DFT (r2SCAN) gives Al4Ga3InEu2Ba2 in #107 a polycrystalline shear wave velocity of 2.133 km s⁻¹ and a θ_D from the mean sound velocity of 234.3 K.
PET-OMat-S (machine-learned potential) predicts that Ag2Na2Br3I in #5 has a polycrystalline shear wave velocity of 0.940 km s⁻¹ and a θ_D from the mean sound velocity of 96.76 K.
PET-OMAD-S (machine-learned potential) predicts that Bi2CaSrB2S8 in #8 (remark: doubtful: it relaxed to a cell whose proportions differ from the given one's by over 8%) has a polycrystalline shear wave velocity of 1.739 km s⁻¹ and a θ_D from the mean sound velocity of 204.1 K.
DFT (r2SCAN) gives Tl2MgCaBr3Cl3 in #1 (remark: doubtful) a polycrystalline shear wave velocity of 1.631 km s⁻¹ and a θ_D from the mean sound velocity of 176.9 K.
hybrid DFT (HSE06) predicts that scandium yttrium gallium nitride (Sc2YGaN4) in #12 has a polycrystalline shear wave velocity of 4.710 km s⁻¹ and a θ_D from the mean sound velocity of 685.3 K.
DFT (PBEsol) gives ZnCsSbBr5Cl in #1 a polycrystalline shear wave velocity of 1.118 km s⁻¹ and a θ_D from the mean sound velocity of 112.4 K.
DFT (r2SCAN) predicts that aluminum indium nitride (AlInN2) in #115 has a polycrystalline shear wave velocity of 3.933 km s⁻¹ and a θ_D from the mean sound velocity of 558.4 K.
DFT (PBEsol) predicts that intermetallic KRb3Sr4Bi4 in #107 has a polycrystalline shear wave velocity of 1.174 km s⁻¹ and a θ_D from the mean sound velocity of 109.3 K.